Computed values

PBEsol gives the (10-12) facet of Ti10Sn3Sb3 (titanium tin antimonide) (P-62m) an E_surf of 1.40 J/m².
HSE06 gives GaAlTe2 (gallium aluminum telluride) (P-6m2) a calculated min. direct gap of 2.11 eV, a volumetric mass density of 4.34 g/cc and a signed distance to the hull of all other phases (positive above) of 15 meV atom⁻¹.
Boltzmann equation in the hybrid HSE06 gives MgVO3 (magnesium vanadium oxide) (Cmcm) (temperature: 300) an average phonon linewidth-to-frequency ratio at 300 K from the Boltzmann transport equation with HSE06 of 1.51 % and a relative coherence contribution to the lattice thermal conductivity at 300 K (BTE, HSE06) of 2.14 %.
r²SCAN gives C4N4Te (P2_12_12_1) a calculated bandgap energy of 2.04 eV.
r²SCAN predicts that the (021) facet of Sr2LaCu4O8 (strontium lanthanum copper oxide) (Cmmm) has an E_vac − EF of 4.05 eV.
r²SCANh predicts that Cu2ZnSiTeSe3 (Cm) has a calculated min. direct gap of 1.32 eV, a calculated band gap with SOC of 1.27 eV, a volumetric mass density of 5.42 g/cc and a signed distance to the hull of all other phases (positive above) of 22 meV atom⁻¹.
r²SCAN gives Zn3BeO4 (zinc beryllium oxide) (I-42m) a modulus of elasticity in shear of 61 GPa and a Young's modulus of 164 GPa.
anisotropic Eliashberg theory in r²SCAN gives Nb5GaB2 (niobium gallium boride) (I4/mcm) a r2SCAN superconducting critical temperature from the anisotropic Eliashberg equations with any spin–orbit coupling (SOC) correction applied of 0.0 K.
r²SCAN predicts that KBaGa intermetallic (Cmcm) has a bulk elastic modulus of 8 GPa.
r²SCAN predicts that ScInTe3 (scandium indium telluride) (Pnma) has a bulk elastic modulus of 16 GPa.
r²SCAN+rVV10 gives Sc2GeTe4 (C2/m) a volume of 29.3 Å³/atom.
r²SCAN gives chromium orthoniobate (C2/m) a volumetric mass density of 4.64 g/cc, a signed distance to the hull of all other phases (positive above) of -17 meV atom⁻¹ and an atomization energy per atom of 6.26 eV atom⁻¹.
HSE06 gives Li2SnSe3 (lithium tin selenide) (Cc) a calculated min. direct gap of 2.36 eV and a calculated band gap with SOC of 2.26 eV.
r²SCAN gives SrAuGa (Pnma) a bulk elastic modulus of 57 GPa.
r²SCAN gives BaPbO3 (Imma) a net spin moment of 0.00 μB/atom.
HSE06 predicts that Ho2C2Te (C2/c) has a volumetric mass density of 8.17 g/cc and a signed distance to the hull of all other phases (positive above) of 0 meV atom⁻¹.